LiIn2NpBr6 (space group P21/c) by r²SCAN+U -> energy above hull 36 meV/atom, density 4.87 g/cm³
Sr2Pt3AgSi4 (space group P-4m2) by r2SCAN -> mean Bader basin volume (Sr) 16.9 Å³, mean Bader basin volume (Pt) 25.3 Å³, mean Bader basin volume (Ag) 19.1 Å³, mean Bader basin volume (Si) 14.5 Å³
monoclinic In5Ga2Bi5 (space group C2/m) by r²SCAN+rVV10 -> permittivity at 633 nm (ε1) -22, permittivity at 633 nm (ε2) 24
triclinic SrBi6O4(PO4)4 (space group P-1) by HSE06 -> calculated band gap 4.9 eV
orthorhombic BaSr2MgSe4 (space group Cmcm) by r²SCAN+rVV10 -> distance to the next valence band 0.04 eV
orthorhombic La2NiGe (space group Pnma) by r2SCAN -> volume 25 Å³ per atom
hexagonal KZnBi (space group P63/mmc) by r²SCAN+rVV10 -> sunlight absorbed by an opaque piece 65 %, daylight through a 10 nm film 32 %, width of hyperbolic range 0.00 eV, mean interband ε2 from 800 to 2500 nm 6.3
YScHf (space group Cmcm) by r2SCAN -> interband ε2 (0.5 eV) 53, interband ε2 (0.75 eV) 40, interband ε2 (1 eV) 30, interband ε2 (1.25 eV) 29, interband ε2 (1.5 eV) 22, interband ε2 (2 eV) 21
monoclinic KLiMnO2 (space group C2/m) by r²SCAN+U -> mean electron mass 0.51 electron masses
tetragonal RaAgF4 (space group I4/mcm) by r²SCAN shifted to the HSE06 gap -> onset of direct absorption at 1 per μm 3.14 eV, calculated onset above band gap 0.12 eV, onset of direct absorption at 10 per μm 3.14 eV, direct absorption at 589 nm 0.00 per μm, efficiency of an ideal solar cell 0.5 μm thick by direct absorption 0.6 %
tetragonal Ba2Pd3InGa4 (space group P-4m2) by r2SCAN -> states at the Fermi level 0.68 per eV per atom
rhombohedral RbK2YI6 (space group R3) by r²SCAN+rVV10 -> nearest neighbours (Y–I) 3.04 Å, nearest neighbours (K–I) 3.43 Å, nearest neighbours (Rb–I) 3.51 Å
C12H15N3S2 (space group Cc) by r²SCAN+rVV10 -> electron mass (at 5° from c) 7.8 m_e, electron mass (along b) 23 m_e, electron mass (at 5° from the normal to the bc plane) 34 m_e
C2H6P2S6 (space group P21/c) by r²SCAN+rVV10 shifted to the HSE06 gap -> refractive index at 589 nm (at 5° from c) 2.11, refractive index at 589 nm (nearly perpendicular to the bc plane) 2.28, refractive index at 589 nm (along b) 2.36
orthorhombic ScAgGa2 (space group Pnma) by r2SCAN -> nearest neighbours (Ag–Ga) 2.58 Å, nearest neighbours (Ga–Ga) 2.60 Å, nearest neighbours (Sc–Ga) 2.86 Å
rhombohedral C9H12F9OP (space group R3c) by r²SCAN+rVV10 shifted to the HSE06 gap -> refractive index at long wavelengths 1.50, electronic permittivity 2.24, refractive index at 589 nm 1.50, birefringence at long wavelengths 0.003, birefringence at 589 nm 0.003, Abbe number 82
monoclinic In2NbBr4Cl2 (space group C2/m) by r²SCAN+rVV10 -> net moment 0.0 μB per atom
tetragonal Mn2MoAl (space group P4/mmm) by r2SCAN -> energy of formation -0.1 eV per atom
orthorhombic YCrSb3 (space group Pbcm) by r2SCAN -> field gradient Vzz (Y) 2.35 ×10²¹ V/m², field gradient's asymmetry (Y) 0.66, field gradient Vzz (Cr) 0.80 ×10²¹ V/m², field gradient's asymmetry (Cr) 0.48, quadrupole coupling size (Cr) 2.91 MHz, highest NQR line (Cr) 1.51 MHz
rhombohedral AuHg3Br (space group R-3m) by r²SCAN+rVV10 -> calculated band gap with spin-orbit coupling 0.00 eV
tetragonal Cu2VS4 (space group P-42m) by r²SCAN+rVV10 -> hydrostatic bulk modulus 23.9 GPa
Ga7Al3 (space group P-1) by r2SCAN -> width of hyperbolic range 0.00 eV, mean interband ε2 from 800 to 2500 nm 122
FePtCl6·6H2O (space group P-1) by r²SCAN+U+rVV10 -> electron density of states mass 29 m_e, effective density of conduction states at 300 K 3.8e+21 per cm³, distance to the next conduction band of its spin 0.00 eV, distance to the conduction bottom of the other spin 0.00 eV, hole density of states mass 18 m_e, effective density of valence states at 300 K 2e+21 per cm³
monoclinic Cs3Rb2AgCl6 (space group C2/m) by r²SCAN+rVV10 -> mean Bader basin volume (Cs) 38.8 Å³, mean Bader basin volume (Rb) 28.1 Å³, mean Bader basin volume (Ag) 22.4 Å³, mean Bader basin volume (Cl) 35.9 Å³